DFT results

We ran optB88-vdW//rev-vdW-DF2 on CH3 adsorbed on Ru(10-15) (1.35 nm² cell) and found that its average binding energy per adsorbate at 10.3 per nm², with negative meaning bound is -1.92 eV and its average binding energy per adsorbate at 11.1 per nm², with negative meaning bound is -1.85 eV.
We ran optB88-vdW//rev-vdW-DF2 on PF3 adsorbed on Co/Si-terminated CoSi2(110) (1.21 nm² cell) (remark: not checked against measurements) and found that its average binding energy per adsorbate at 5.8 per nm², with negative meaning bound is -1.05 eV.
When the CO/MoSi2(110) adlayer (tetragonal, Mo/Si-terminated substrate) (1.25 nm² cell) is calculated with rev-vdW-DF2 (remark: not checked against measurements; a forced packing, past saturation), the average binding energy per adsorbate at 12.0 per nm², with negative meaning bound is -1.09 eV, the average binding energy per adsorbate at 13.6 per nm², with negative meaning bound is -0.89 eV and the average binding energy per adsorbate at 16.8 per nm², with negative meaning bound is -0.54 eV.
We ran RPBE//rev-vdW-DF2 on a PF3 adlayer on the Si-terminated IrSi(011) surface (axes b < a < c) (1.57 nm² cell) (remark: not checked against measurements) and found that its average binding energy per adsorbate at 0.6 per nm², with negative meaning bound is -0.70 eV, its average binding energy per adsorbate at 1.3 per nm², with negative meaning bound is -0.71 eV, its average binding energy per adsorbate at 1.9 per nm², with negative meaning bound is -0.70 eV, its average binding energy per adsorbate at 2.5 per nm², with negative meaning bound is -0.70 eV, its average binding energy per adsorbate at 3.2 per nm², with negative meaning bound is -0.60 eV and its average binding energy per adsorbate at 3.8 per nm², with negative meaning bound is -0.52 eV.
We ran RPBE//rev-vdW-DF2 on NH3 adsorbed on Hf/N-terminated HfN(100) (1.03 nm² cell) (remark: not checked against measurements; the program warned about an electronic state) and found that its average binding energy per adsorbate at 6.8 per nm², with negative meaning bound is -0.47 eV, its average binding energy per adsorbate at 7.8 per nm², with negative meaning bound is -0.41 eV, its average binding energy per adsorbate at 8.8 per nm², with negative meaning bound is -0.31 eV and its average binding energy per adsorbate at 9.7 per nm², with negative meaning bound is -0.18 eV.
When CO adsorbed on Rh(211) (1.07 nm² cell) is calculated with optB88-vdW//rev-vdW-DF2 (remark: at best metastable in rev-vdW-DF2; a forced packing, past saturation; may be far too high, as forms that rebuild the surface were set aside), the average binding energy per adsorbate at 17.8 per nm², with negative meaning bound is -0.94 eV.
When CO adsorbed on Mo(321) (1.11 nm² cell) is calculated with optB88-vdW//rev-vdW-DF2 (remark: the surface itself rearranges; at best metastable in rev-vdW-DF2; a forced packing, past saturation; lies above a mixture of thinner and denser layers in rev-vdW-DF2), the average binding energy per adsorbate at 18.9 per nm², with negative meaning bound is -1.07 eV.
We ran rev-vdW-DF2 on CH3 adsorbed on Ir(111) (1.03 nm² cell) (remark: a forced packing, past saturation) and found that its average binding energy per adsorbate at 11.6 per nm², with negative meaning bound is -1.54 eV.
We ran RPBE//rev-vdW-DF2 on AlCl adsorbed on W(110) (1.14 nm² cell) (remark: not checked against measurements; a forced packing, past saturation) and found that its average binding energy per adsorbate at 13.2 per nm², with negative meaning bound is -1.59 eV.
When an adlayer of NH3 on Si-terminated TaSi2(10-12) (1.53 nm² cell) is calculated with optB88-vdW//rev-vdW-DF2 (remark: not checked against measurements), the average binding energy per adsorbate at 0.7 per nm², with negative meaning bound is -0.87 eV, the average binding energy per adsorbate at 2.6 per nm², with negative meaning bound is -0.69 eV, the average binding energy per adsorbate at 3.9 per nm², with negative meaning bound is -0.58 eV, the average binding energy per adsorbate at 4.6 per nm², with negative meaning bound is -0.52 eV and the average binding energy per adsorbate at 5.2 per nm², with negative meaning bound is -0.44 eV.
We ran rev-vdW-DF2 on surface-bound CO on the Si-terminated (112) plane of tetragonal-phase WSi2 (1.24 nm² cell) (remark: not checked against measurements) and found that its average binding energy per adsorbate at 0.8 per nm², with negative meaning bound is -0.85 eV.
When a cycloocta-1,5-diene adlayer on Cu(111) (0.9 nm² cell, cod: 1,5-cyclooctadiene) is calculated with r2SCAN+rVV10//rev-vdW-DF2 (remark: not checked against measurements), the average binding energy per adsorbate at 1.1 per nm², with negative meaning bound is -0.95 eV and the average binding energy per adsorbate at 2.2 per nm², with negative meaning bound is -0.89 eV.
We ran rev-vdW-DF2 on an adlayer of CO on N-terminated ε-TaN(10-11) (1.12 nm² cell) (remark: not checked against measurements) and found that its average binding energy per adsorbate at 0.9 per nm², with negative meaning bound is -1.96 eV, its average binding energy per adsorbate at 3.6 per nm², with negative meaning bound is -1.80 eV, its average binding energy per adsorbate at 5.4 per nm², with negative meaning bound is -1.60 eV, its average binding energy per adsorbate at 7.1 per nm², with negative meaning bound is -1.46 eV, its average binding energy per adsorbate at 8.9 per nm², with negative meaning bound is -1.31 eV and its average binding energy per adsorbate at 10.7 per nm², with negative meaning bound is -1.18 eV.
We ran optB88-vdW//rev-vdW-DF2 on the NO overlayer on C54 TiSi2(131) (mixed Si/Ti termination, a < b < c) (1.11 nm² cell) (remark: not checked against measurements) and found that its average binding energy per adsorbate at 0.9 per nm², with negative meaning bound is -3.78 eV, its average binding energy per adsorbate at 3.6 per nm², with negative meaning bound is -3.37 eV, its average binding energy per adsorbate at 5.4 per nm², with negative meaning bound is -2.99 eV and its average binding energy per adsorbate at 10.9 per nm², with negative meaning bound is -2.25 eV.
We ran rev-vdW-DF2 on an adsorbate layer of NO on Mo3Si(110) with Si termination (1.35 nm² cell) (remark: not checked against measurements; at best metastable in rev-vdW-DF2; a forced packing, past saturation) and found that its average binding energy per adsorbate at 17.7 per nm², with negative meaning bound is -1.14 eV.
We ran r2SCAN+rVV10//rev-vdW-DF2 on an adlayer of dmbd on Al-terminated RuAl(100) (1.07 nm² cell, dmbd: 2,3-dimethylbutadiene) (remark: not checked against measurements; a forced packing, past saturation) and found that its average binding energy per adsorbate at 3.7 per nm², with negative meaning bound is -0.90 eV and its average binding energy per adsorbate at 4.7 per nm², with negative meaning bound is -0.46 eV.
When NH3-covered Al-terminated θ-CuAl2(001) (1.46 nm² cell) is calculated with rev-vdW-DF2 (remark: not checked against measurements; at best metastable in rev-vdW-DF2; the program warned about an electronic state), the average binding energy per adsorbate at 6.8 per nm², with negative meaning bound is -0.54 eV.
When NO adsorbed on Al/Ni-terminated NiAl(110) (0.94 nm² cell) is calculated with r2SCAN+rVV10//rev-vdW-DF2 (remark: not checked against measurements; the surface itself rearranges; lies above a mixture of thinner and denser layers in rev-vdW-DF2), the average binding energy per adsorbate at 10.7 per nm², with negative meaning bound is -1.53 eV.